beta-gallium oxyhydroxide in Pmn2$_1$, (010) facet
functional: r²SCAN+rVV10
surface energy: 0.97 J/m2

Ca$_6$HfO$_8$ (calcium hafnium oxide) in Fm$\bar{3}$m, (210) facet
functional: r2SCAN
surface energy: 1.34 J/m2

InGaAlSb$_3$ (indium gallium aluminum antimonide) in Imm2, (010) facet
functional: r²SCAN+rVV10
surface energy: 0.65 J/m2

RuB$_4$ (ruthenium tetraboride) in Pmmn, (100) facet
functional: r²SCAN+rVV10
surface energy: 2.47 J/m2

Cd$_2$Ge$_2$As$_3$P in C2, (10$\bar{1}$) facet
functional: r2SCAN
surface energy: 0.73 J/m2

CsMo3Te3 in P63/m, (10-10) surface
functional: r²SCAN+rVV10
surface energy: 0.27 J/m2

ZrS (zirconium monosulfide) in P6$_3$/mmc, (10$\bar{1}$2) facet
functional: r²SCAN+rVV10
surface energy: 1.52 J/m2

Zr$_2$TiN (zirconium titanium nitride) in P6$_3$/mmc, (20$\bar{2}$3) facet
functional: r2SCAN
surface energy: 1.99 J/m2

ZrCoP (zirconium cobalt phosphide) in Pnma, (210) facet, without spin polarization
functional: PBEsol
surface energy: 2.15 J/m2

YNi$_4$Si (yttrium nickel silicide) in Cmmm, (010) facet, without spin polarization
functional: r2SCAN
surface energy: 2.02 J/m2

Co-Ni-Ga compound CoNiGa$_2$ in P4/mmm, (102) facet
functional: r2SCAN
surface energy: 1.43 J/m2

Pb$_{15}$CdTe$_{16}$ (lead cadmium telluride) in Im$\bar{3}$m, (100) facet
functional: r2SCAN
surface energy: 0.22 J/m2